{"compound": "Y3RhPt2Al2Sn", "space_group": "Amm2", "method": "r²SCAN", "V_zz(Rh) [×10²¹ V/m²]": 5.00, "η_Q(Rh)": 0.95, "V_zz(Al) [×10²¹ V/m²]": 1.13, "η_Q(Al)": 0.77, "Al quadrupolar coupling constant C_Q (absolute value) [MHz]": 4.01, "highest Al NQR frequency [MHz]": 1.10}
{"compound": "inverse perovskite lithium barium hydride", "method": "r²SCAN", "mean atoms-in-molecules (AIM) charge on Li [e]": 0.87, "mean atoms-in-molecules (AIM) charge on Ba [e]": 1.40, "mean atoms-in-molecules (AIM) charge on H [e]": -0.76}
{"compound": "InPuO₄", "space_group": "Cmmm", "method": "r²SCAN+U", "average Bader volume of In [Å^3]": 11.9, "average Bader volume of Pu [Å^3]": 14.9, "average Bader volume of O [Å^3]": 13.8}
{"compound": "Tl8TeCl6", "space_group": "R-3", "method": "r²SCAN+rVV10", "volume per atom [Å^3/atom]": 32.6}
{"compound": "Li₃Ni(CO₃)(PO₄)", "space_group": "P2₁/m", "method": "r²SCAN+U", "DOS effective mass m_d* of the conduction band [m_e]": 24, "300 K effective density of conduction-band states N_C [per cm³]": 3e+21, "energy offset of the next same-spin conduction band [eV]": 0.00, "effective mass (holes) [m_e]": 17, "valence-band density-of-states effective mass [m_e]": 12, "effective DOS N_v (T = 300 K) [per cm³]": 9.9e+20}
{"compound": "Cs3CeU2S6", "space_group": "C2/m", "method": "r²SCAN+rVV10", "energy above the convex hull [meV per atom]": 6, "cohesive energy [eV atom⁻¹]": 4.97, "theoretical density [g/cm3]": 5.42, "formation enthalpy with spin-orbit coupling [eV atom⁻¹]": -1.861}
{"compound": "LaZrNi2P2", "space_group": "P-3m1", "method": "r²SCAN", "occupation n_5d per La atom": 2.3, "normalized first moment of the occupied La 5d projected density of states about E_F [eV]": -2.60, "occupation n_4f per La atom": 0.2, "normalized first moment of the occupied La 4f projected density of states about E_F [eV]": -2.13, "occupation n_4d per Zr atom": 3.1, "normalized first moment of the occupied Zr 4d projected density of states about E_F [eV]": -2.85}
{"compound": "MgUI6", "space_group": "C2/c", "method": "r²SCAN+rVV10", "magnitude of m_s(U) with SOC [μB]": 1.93, "net μ_spin (SOC) [μB per formula unit]": 1.92}
{"compound": "TiPd₉Te₂", "space_group": "P4/mmm", "method": "r²SCAN", "real part of the dielectric function at 633 nm": -2.8, "imaginary permittivity ε″ at 633 nm": 29}
{"compound": "Ca₃CeTh₂P₆", "space_group": "C2/m", "method": "r²SCAN+rVV10", "occupation n_5d per Ce atom": 2.3, "occupation n_4f per Ce atom": 1.0, "normalized first moment of the occupied Ce 4f projected density of states about the VBM [eV]": -0.55, "occupation n_6d per Th atom": 2.5, "occupation n_5f per Th atom": 0.5, "normalized first moment of the occupied Th 5f projected density of states about the VBM [eV]": -0.87}
{"compound": "La4Zr3O12", "space_group": "P-1", "method": "r²SCAN", "mean atoms-in-molecules (AIM) charge on La [e]": 2.15, "mean atoms-in-molecules (AIM) charge on Zr [e]": 2.64, "mean atoms-in-molecules (AIM) charge on O [e]": -1.38}
{"compound": "Ti3V2Ga6", "space_group": "Pmmn", "method": "r²SCAN", "V_zz(V) [×10²¹ V/m²]": 4.69, "η_Q(V)": 0.71, "V quadrupolar coupling constant C_Q (absolute value) [MHz]": 5.90, "highest V NQR frequency [MHz]": 1.20}